DFT results

compound & symmetry & case & functional & density of states within about 0.2 eV of the Fermi level [states/eV per atom] & mean in-plane stress, positive in tension [GPa] \\
\hline
Y$_{3}$Pd$_{2}$In$_{3}$ & P$\bar{6}$2m & -1.6% biaxial strain parallel to (0001) & HSEsol & 0.483 & -2.404 \\